Calculations on the (21-31) Th3Fe14Be surface [P-62m, No. 189] with r²SCAN yield a surface energy per unit area of 2.01 J/m^2. Calculations on Sc2Ti3Be2B8N2 [P-3m1] with GGA-PBEsol yield an E_f of -1.15 eV atom⁻¹.